DFT results

crystal & space group & functional & result \\
\hline
Ge5As5P24 & P-1 & r2SCAN+rVV10 & calculated Eg (direct) 0.42 eV \\
Mg2Sc3AlS8 & R-3m & hybrid DFT (HSE06) & calculated Eg (direct) 2.56 eV \\
PbTa2O6 & C2/c & hybrid DFT (HSE06) & calculated Eg (direct) 4.45 eV; calculated Eg^SOC 4.38 eV \\
Ba8Bi3C6H6Te3I4F15 & P3 & hybrid DFT (HSE06) & calculated Eg (direct) 0.21 eV \\